Computed values

Zr3O3N2 (Cmcm) was studied in DFT-HSE06, where its κ_lat (a axis, 300 K, HSE06 BTE) equals 16.32 W/m-K, its κL along b at room temperature (BTE, HSE06) equals 12.77 W/m-K, its c-axis lattice thermal conductivity at room temperature from the Boltzmann transport equation with HSE06 equals 17.90 W/m-K, its phonon mean free path at 50% cumulative lattice thermal conductivity at room temperature (BTE, HSE06) equals 92.7 nm, its average isotopically pure lattice thermal conductivity at room temperature (BTE, HSE06) equals 15.84 W/m-K and its 4ph share of the total scattering rate of heat-carrying phonons at room temperature (HSE06 phonon BTE) equals 4.7 %.
Within DFT-r2SCAN, Y3Cu2Ga9 (Immm) is found to have a net magnetic moment μ of 0.00 μB per atom.
Within DFT-r2SCAN, ordered Ta0.5Nb0.5O2 (I41/a) (temperature: 300) is found to have a four-phonon contribution to the total scattering rate of heat-carrying phonons at room temperature (BTE, r2SCAN) of 7.4 % and a phonon mean free path at 50% cumulative lattice thermal conductivity at room temperature (BTE, r2SCAN) of 16.3 nm.
AgLa3O6 (P2/m) was studied in r²SCANh, where its ε(0) equals 18.2.